Simulation summary

Calculations on C₈H₂₄Br₃N₄O₄Pd (space group C2) with r2SCAN+rVV10 yield an enthalpy of formation of -0.42 eV/atom.
Calculations on C₁₀H₂₀I₂N₂O₂Si₂ (space group P2₁/c) with r2SCAN+rVV10 yield an enthalpy of formation of -0.30 eV/atom.
Calculations on MnSn₂(BO₃)₂ (space group C2/m) with r2SCAN+U+rVV10 yield an enthalpy of formation of -2.01 eV/atom.
Calculations on La₆Ir₃Au₂ (space group C2/m) with r2SCAN meta-GGA yield an enthalpy of formation of -0.82 eV/atom.
Calculations on (Cl₂)(AsF₆) (space group C2/m) with r2SCAN+rVV10 yield an enthalpy of formation of -1.69 eV/atom.
Calculations on V6MoMn (space group P4/mmm) with r2SCAN meta-GGA yield an enthalpy of formation of -0.06 eV/atom.
With r2SCAN+U, we obtain for Sr₂FeSnO₆ (space group Fm3̄m) an enthalpy of formation of -2.34 eV/atom.
With r2SCAN meta-GGA, we obtain for K₆CdPb₈ (space group C2/m) an enthalpy of formation of -0.32 eV/atom.